Crystal, Space group, Case, Theory, Remark, Result
the gas-phase dissociative electron attachment e⁻ + FeOF → FeF⁻ + O, -, -, r2SCAN-D4//ωB97X-D3(BJ), not checked against measurements; a ground state's spin is unsure, minimum energy thermochemically required for the reaction at 0 K 3.51 eV
unsupported (-111) nanosheet comprising 5 cationic layers of m-HfO2 (P21/c), -, "pristine surfaces, ε_biaxial = +3%", r2SCAN+rVV10, not checked against measurements, "effective co-ordination number of cation layer 1, counting inwards from each face and averaging the two 5.6; effective co-ordination number of cation layer 2, counting inwards from each face and averaging the two 6.6; effective co-ordination number of cation layer 3, counting inwards from each face and averaging the two 6.6"
hydroxylated (0001) surface of α-Al2O3 with a bridging OH density of 15.3 nm⁻², -, "P atom (in F4P; bonded to 4 F, and to O of the surface) of reacted PF5 (split into F4HOP (with OH from the slab, with no bond to the surface) and F (on Al)), adsorbate coverage of 0.73 per nm²", r2SCAN on r2SCAN+rVV10 geometries, other products may be lower, P Bader charge (ground state) 3.86 e; Bader charge of P with the core hole (hole charge included) 3.70 e; extra electrons in the adsorbate's Bader volumes with the core hole relative to the ground state (overestimate of charge transfer) 0.38
single W adatom on the Cu(111) surface whose outermost layer is one-quarter Zn, -, -, r2SCAN+rVV10, the added element's arrangement is assumed, "d_min(adatom–Cu) at the saddle point of the lowest-energy hopping path 2.40 Å; adatom height at the transition state of the easiest hop, relative to the clean surface's outermost atom 1.83 Å; Bader charge at the transition state of the lowest-barrier hop 0.23 e; abs(ms) of the adatom from Hirshfeld partitioning, saddle point of the lowest-barrier hop 3.67 μB"
"vacancy-compensated Co-doped Pca2₁ ZrO2, Co on 3.12% of cation sites and vacancies on 1.56% of O sites", -, "zero stress, single Zr31CoO63 SQS, homogeneous polarization switching via the tetragonal phase", r2SCAN+rVV10, not checked against measurements, polarization reversal barrier 30.8 meV per formula unit; energy difference between the reversed and initial states at fixed dopant positions 8.4 meV per formula unit; switched charge density along c divided by two (Ps) 49.3 μC cm⁻²
"methylated amorphous SiO2 as a model for SiOCH, with 2.8 Si–CH3 nm⁻² and 1.4 OH nm⁻²", -, "reaction MoF6 → MoF5* + F* (opening one of the surface's Si-O bonds), in-plane cell area 1.45 nm²", HSE06-D3(BJ)//r2SCAN+rVV10, not checked against measurements; one patch of a glass that a learned potential made; the slab may have a lower form, "ΔE, separated reactants → adsorbed products -0.79 eV"
ScAl7N8, Cm, "Hf on Al's site, an ordered alloy, on the 2a site with 4 N neighbours at a mean 1.91 Å, with the pure elements as reservoirs", hybrid DFT (HSE06), a lower state may be missing; a hybrid suits this metal reservoir poorly; not checked against measurements, "defect formation energy with EF halfway between the VBM and CBM 0.12 eV; energetically most favorable charge state, Fermi level halfway between VBM and CBM 1 e; E_form at the VBM (q = +1) -2.57 eV; E_form at the VBM (q = 0) 2.14 eV; E_form at the VBM (q = -1) 7.12 eV"
N-doped Pca2₁ Hf0.5Zr0.5O2 with N substituting on 3.12% of the anion sublattice and compensating O vacancies on 1.56% of O sites, -, "stress-free, one Hf16Zr16O61N2 SQS, monodomain, 1 = long axis, 3 = polarization direction with fluorite as the nonpolar reference", DFT-LDA, not checked against measurements, elastic stiffness C44 86 GPa; elastic stiffness C55 92 GPa; elastic stiffness C66 126 GPa
β-Si3N4, P63/m, "B on Si's site next to Ge on Si's site, charge -1, atom: Ge with 4 N at 1.81 to 1.86 Å, part of the defect", DFT (r2SCAN), -, net Bader charge on Ge in the ground state 2.17 e
the gas-phase dissociative ionization e⁻ + CH2=CMeCOOMe → CH3OC(O)CCH2 + CH3⁺ + 2 e⁻, -, parent molecule: methyl methacrylate, B2GP-PLYP-D3(BJ)//ωB97X-D3(BJ), this method's mean absolute error is over its lab check's limit, minimum energy thermochemically required for the reaction at 0 K 14.08 eV
"Hf0.5Zr0.5O2 (polar orthorhombic, Pca2_1) co-doped with Gd on 3.12% and Sc on 3.12% of cation sites, with charge-compensating vacancies on 1.56% of the O sublattice", -, "stress-free, one Hf15Zr15GdScO63 SQS, most favourable unconstrained ferroelectric reversal path identified in a cell of 32 f.u.", HSE06 on r2SCAN+rVV10 geometries, not checked against measurements, polarization reversal barrier 36.0 meV per formula unit
freestanding anatase-phase (I41/amd) TiO2 nanosheet with (100) faces and 3 cation layers, -, clean slab, r2SCAN+rVV10, not checked against measurements; it may have no barrier to the lower form; only metastable, "surface stress f along the 3.77 Å cell axis (f > 0 for tension) 2.67 N/m; surface stress f⊥ (perpendicular to the 3.77 Å cell edge, positive for tension) 0.67 N/m; magnitude of the shear component of the surface stress along the 3.77 Å axis 0.00 N/m"
gas-phase reaction SiH3OCH(CH2N(CH3)2)(CH3) → Hdmap + SiH2, -, Hdmap: 1-dimethylamino-2-propanol, rev-vdW-DF2//PBE0-D3(BJ), not checked against measurements, enthalpy of reaction at 298 K 304.9 kJ mol⁻¹
cubic diamond (C), -, "substitutional fluorine impurity, charge -1, spin 1, about C3v symmetry, nucleus: C with 4 C at 1.48 to 1.56 Å, 1.48 Å from the atom with the most spin, mean of 6 alike", PBEsol on HSE06 geometries, -, isotropic ¹³C hyperfine coupling constant -7.53 MHz; anisotropic ¹³C HFC A_aniso (A∥ = A_iso + 2A_aniso) 0.70 MHz; atomic spin population (Voronoi partitioning) 0.002 electrons
beta-Ga2O3, -, "substitutional tin impurity at the gallium site, charge +1, on the Ga site with 6 O at 1.94 to 2.07 Å, atom: Ga with 6 O at 1.92 to 2.13 Å, 3.1 Å from the defect", PBEsol ΔSCF on r2SCAN geometries, "such values missed their lab check, which had only other elements", ΔEB(Ga 2p) relative to the same site in the perfect lattice 0.44 eV; ΔEB(Ga 2p) relative to the perfect-crystal Ga site average 0.37 eV
HCN adsorbed on Rh(211), -, -, rev-vdW-DF2, -, "shortest C-Rh distance (adsorbate C, surface Rh) 2.08 Å; shortest N-Rh distance (adsorbate N, surface Rh) 2.02 Å; adsorbate C–H bond length 1.11 Å; adsorbate C–N bond length 1.37 Å"
gas-phase ligand-exchange reaction MoO2Br2 + BCl3 → MoO2BrCl + BBrCl2, -, -, CCSD(T)//ωB97X-D3(BJ), "not checked against measurements; its basis overbinds saddles with such heavy atoms, so the barrier is probably too low", "TS enthalpy at 298 K relative to separated reactants (singlet pathway, step 1 of 2) 32.7 kJ mol⁻¹"
gaseous GaMe(dmae)⁻, -, "singlet, anion of: (2-dimethylaminoethoxo)(methyl)gallium", ωB97X-D3(BJ), -, Hirshfeld charge of the gallium atom -0.14 e; Hirshfeld charge of the methyl ligand -0.39 e; Hirshfeld charge on the 2-dimethylaminoethoxo ligand -0.47 e
a free-standing (11-20) film of 10 cation layers cut from wurtzite (P63mc) GaN, -, with 3 HF taken up on each face per 29 Å² cell, one-shot HSE06 on r2SCAN+rVV10 orbitals and geometries, this method missed its lab check; some molecules are loosely bound and turn easily; sensitive to the arrangement of H; the k-mesh can miss a band edge, bulk-referenced IP of the surface with the higher vacuum energy 8.31 eV; ionization energy from the bulk VBM at the surface with the lower vacuum level 7.04 eV
bimolecular gas-phase abstraction step H + SiH3N(CH3)2 → SiH3N(CH2)(CH3) + H2, -, -, ωB97X-D3(BJ), -, "bond length r(C–H) (reactant 1, reacting bond) 1.11 Å; MBO of the reacting C–H bond in reactant 1 0.96; reaction-centre C charge in the first reactant by Hirshfeld partitioning -0.06 e"
gas-phase reaction WCl2(OH)4 → WCl(OH)4 + Cl, -, -, a collision-limit estimate on ωB97M-V//PBE0-D3(BJ), not checked against measurements, log10 of the upper limit to the high-pressure-limit rate constant (s⁻¹) at 200 °C -10.0; log10 of the upper limit to the high-pressure-limit rate constant (s⁻¹) at 300 °C -5.3; log10 of the upper limit to the high-pressure-limit rate constant (s⁻¹) at 400 °C -2.0
aqueous-phase complexation reaction NbO(OH)3(H2O)2 + C3H4O4 ⇌ NbO(C3H2O4)(OH)(H2O)2 + 2 H2O, -, "ligand, in any protonation state: malonate", PBE0-D3(BJ)/SMD//B3LYP-D4 with 12 explicit outer waters, "not checked against measurements, and ωB97M-V/SMD's mean absolute error on binding constants is 1.8 log units", log10(Keq) at T = 25 °C 6.4
"Si–N bond-breaking step in wet etching of silicon nitride by aqueous HF2⁻ (SiF-NH at one corner of a Si4(NH)6 cage cluster, H at the others)", -, "microsolvated by 3 extra waters, 1 mol/L etchant, associative route", r2SCAN-D4/SMD//B3LYP-D4, this method missed its lab check; ωB97M-V's Si-N barriers are far below those from measured etch rates, "effective activation Gibbs energy at 25 °C (maximum rise above the lowest preceding minimum, reactants included) 30.3 kJ mol⁻¹; log10 of the Eyring rate constant per bond (s⁻¹) at 25 °C and 1 M etchant 7.5"
amorphous InGaZnO4 with a low mass density of 5.24 g cm⁻³, -, "O atom (bonded to 1 In, 1 Ga and 1 Zn; 3.26 Å from the defect) at an O vacancy (charge 0; the missing O was bonded to 1 In, 1 Ga and 2 Zn; nearest metals Ga at 1.5 Å, In at 1.9 Å, Zn at 2.4 Å, Zn at 2.5 Å and Zn at 3.6 Å)", HSE06 on r2SCAN geometries, such values missed their lab check; a learned potential made the glass, electric quadrupole coupling constant C_Q of the O-17 nucleus 4.76 MHz
bare W(110), -, "N atom (in C6H17N3Si; bonded to 2 C and Si) of reacted SiH(NMe2)3 (split into C6H18N3Si (on W) and H (on W)), coverage 0.88 per nm²", r2SCAN ΔSCF on r2SCAN+rVV10 geometries, "its lab check passed, but had no case like this; other products may be lower; the hole is probably overscreened in this small cell", "N 1s binding energy (referenced to the Fermi level, calibrated to one measured line) 398.52 eV"
"Ge(100)-(2×1), with one Cl on each dimer atom", -, "etch step Cl2(g) → Cl (on its neighbour Ge) + Cl (on the site's own Ge), with the surface's Ge-Ge (the named bond) parted (the first reaction of Cl2 near the Ge-Ge back bond of (*Ge)2GeCl2; once the site has reacted with 1 Cl2), 1.28 nm² cell", r2SCAN+rVV10, includes the strain of a crowded layer, "Cl-Cl interatomic distance at the saddle point, a bond the reaction breaks 2.10 Å; lower limit of the imaginary vibrational frequency at the transition state 37 1/cm"
gaseous Al(NEtMe2), -, name: (ethyldimethylamine)aluminium, ωB97M-V//ωB97X-D3(BJ), -, Al 3p weight in the hole orbital created by vertical ionization 93 %; fraction of the vertically ionized orbital outside the occupied free-atom shells 4 %; RMS radius of the orbital vacated by vertical ionization 2.2 Å
C14 Laves phase LuOs2, -, relaxed using the r2SCAN functional, r2SCAN + Boltzmann transport with a constant relaxation time, this method missed its lab check on Hall coefficients for a constant mean free path; a component's sign depends on the scattering that is assumed; so anisotropic that a polycrystal's value can lie far from the mean, "low-field ordinary Hall constant at 295 K for a field applied along the a direction (positive if hole-like) 1.24 ×10⁻¹⁰ m³/C; initial slope dρ_H/dB of the ordinary Hall resistivity at 295 K for B ∥ c (negative if electron-like) -1.34 ×10⁻¹⁰ m³/C; low-field ordinary Hall constant at 295 K, averaged over field directions (positive if hole-like) 0.381 ×10⁻¹⁰ m³/C"
the gas-phase dissociative ionization e⁻ + BCl2(acac) → BCl2 + acac⁺ (rearranged) + 2 e⁻, -, acac: acetylacetonato, PBE0-D3(BJ)//ωB97X-D3(BJ), not checked against measurements, minimum energy thermochemically required for the reaction at 0 K 14.01 eV
oxygen-deficient Y-doped rutile TiO2 (2 Ti-site Y and 1 O vacancy in 8 f.u.), -, "most stable configuration found, (110)-oriented film pseudomorphic on MoO2, P1 symmetry", r2SCAN+rVV10, not checked against measurements; the rutile cell is partly reconstructed; functionals give different space groups; for one orientation of the dopants, Y-site ECoN 6.2; maximum deviation of yttrium from its ideal crystallographic position 1.49 Å; maximum deviation of oxygen from its ideal crystallographic position 0.99 Å
C-type Y2O3, -, platinum interstitial, hybrid DFT (HSE06), "a lower state may be missing; spin-orbit coupling matters here, and is left out; less sure for a partly filled d or f shell; the host's gap may be too narrow; this method missed its lab check", ε(+2/0) − Ev 2.42 eV; Ec − ε(+2/0) 3.23 eV; ε(0/-2) − Ev 4.02 eV; Ec − ε(0/-2) 1.63 eV
CCHC(C)O* + O* -> CCC(C)O* + OH* on Mo (321), -, -, RPBE//rev-vdW-DF2, -, reaction barrier referenced to the separately adsorbed reactants 1.87 eV